Computed values

Task: estimate the PET-OMat-S (machine-learned potential) result for tetragonal aluminum antimonide in No. 123.
Answer: E_form 0.27 eV atom⁻¹
In the lab, AlSb (sphalerite, F-43m) shows a formation enthalpy of -12.44 kcal/mol (298 K, extrapolated from 800 K with constant ΔCp, solid-electrolyte emf).